Task: estimate the r2SCAN result for the magnesium scandium tin nitride MgSc$_{2}$SnN$_{4}$ (I-42m).
Answer: static permittivity 10.6

Task: estimate the PBEsol result for YSc3O6 (R-3).
Answer: static permittivity 17.9

Task: estimate the r2SCAN result for the calcium hafnium tin oxide Ca$_{2}$HfSnO$_{6}$ (C2/m) (same cell size and shape as Sr$_{2}$HfSnO$_{6}$).
Answer: static permittivity 44.6

Q: What does PBEsol give for ZrGeC$_{2}$ (P3m1) (remark: doubtful)?
A: The static permittivity is 21.9.

Task: estimate the r²SCAN+D4 result for CaHOF (R3m) (ε$_{biax}$ = +1.6% in the (0001) plane, all other strains zero).
Answer: static permittivity 5.3

Task: estimate the PBEsol result for Ba2GaNbO6 (Fm-3m) (+3% biaxial strain in the (111) plane).
Answer: static permittivity 51.1

Q: What does r2SCAN give for the potassium bismuth sulfide KBiS$_{2}$ (R3m) (pressurized to 3 GPa)?
A: The static permittivity is 32.7.

Task: estimate the PBEsol result for the lanthanum vanadium oxide LaVO$_{4}$ (I4$_{1}$/a) (pressurized to 1.5 GPa).
Answer: static permittivity 18.2

Task: estimate the r²SCAN+D4 result for AgAlS2 (Pna21) (at 4 GPa).
Answer: static permittivity 7.3

Q: What does r2SCAN give for the gallium nitride GaN (R3m) (+1.6% biaxial strain parallel to (0001))?
A: The static permittivity is 10.3.
Experimentally, unstrained GaN (wurtzite, P63mc) has a static permittivity of 9.

Q: What does PBEsol give for half-Heusler YNiSb (remark: doubtful)?
A: The static permittivity is 21.1.

Task: estimate the r2SCAN result for the barium calcium phosphide BaCa$_{2}$P$_{2}$ (P-3m1) (uniaxial [11-20] strain of +1.5%).
Answer: static permittivity 14.3

Q: What does PBEsol give for the cesium potassium beryllium antimonide Cs$_{2}$K$_{2}$BeSb$_{2}$ (R-3m) (remark: doubtful)?
A: The static permittivity is 8.6.

Q: What does r2SCAN give for PbB2Se2S2 (C2)?
A: The static permittivity is 33.9.

Q: What does PBEsol give for BaCa8AsP5 (P1)?
A: The static permittivity is 16.6.

Q: What does LDA give for Pb$_{2}$BO$_{3}$Br (P321)?
A: The static permittivity is 12.2.

Task: estimate the r2SCAN result for the strontium gallium sulfide SrGa$_{2}$S$_{4}$ (I422).
Answer: static permittivity 9.6
When SrGa2S4 (orthorhombic, Fddd) is measured, the static permittivity is 14.

Q: What does PBEsol give for the lanthanum yttrium tantalum oxide LaYTa$_{2}$O$_{8}$ (P2)?
A: The static permittivity is 17.5.

Task: estimate the PBEsol result for In5Cl2Br3 (C2/m) (remark: doubtful).
Answer: static permittivity 31.4

Task: estimate the PBEsol result for the scandium indium nitride ScIn$_{2}$N$_{3}$ (Immm).
Answer: static permittivity 48.3

Q: What does PBEsol give for ScGa3Al2N6 (P-4m2)?
A: The static permittivity is 10.4.

Q: What does r2SCAN give for In7P5As2 (R3m) (remark: doubtful)?
A: The static permittivity is 13.6.

Task: estimate the PBEsol result for YScCu2O2Te2 (P4mm) (remark: doubtful).
Answer: static permittivity 25.5

Q: What does PBEsol give for the lanthanum lutetium oxide LaLuO$_{3}$ (R-3)?
A: The static permittivity is 19.1.
Experimentally, LaLuO3 (perovskite, Pnma) has a static permittivity of 22 (single crystal).